gas-phase ligand exchange between SiCl(CH₃)₃ and Al(CH₃)₃ to form Si(CH₃)₄ and Al(CH₃)₂Cl by PBE0-D3(BJ)//ωB97X-D3(BJ) (remark: not checked against measurements) => activation enthalpy at 298 K (from separated reactants, singlet path) 84.2 kJ/mol
homogeneous gas-phase protolytic reaction between Rh(CH₂CHCH₂)₃ and HCOOH producing Rh(CH₂CHCH₂)₂(HCOO) and CH₃CHCH₂ by ωB97M-V//ωB97X-D3(BJ) (remark: this method missed its lab check on activation energies; part of the path wasn't followed, so the barrier may be higher) => activation enthalpy at 298 K (from separated reactants, singlet path) 49.9 kJ/mol
the gas-phase protolysis TiCl4 + HN(CH3)2 → Ti(N(CH3)2)Cl3 + HCl by ωB97M-V//ωB97X-D3(BJ) (remark: this method missed its lab check on activation energies) => activation enthalpy at 298 K (from separated reactants, singlet path) 46.2 kJ/mol
the gas-phase reaction GaMe2(OEt) → GaHMe2 + MeCHO by ωB97M-V//PBE0-D3(BJ) (remark: not checked against measurements; the saddle lies below the separated products) => activation enthalpy at 298 K (one step) 128.1 kJ/mol, Gibbs energy of activation at 298 K and 1 bar (one step) 131 kJ/mol, Gibbs energy of activation at 500 K and 1 bar (one step) 132 kJ/mol, Gibbs energy of activation at 700 K and 1 bar (one step) 132 kJ/mol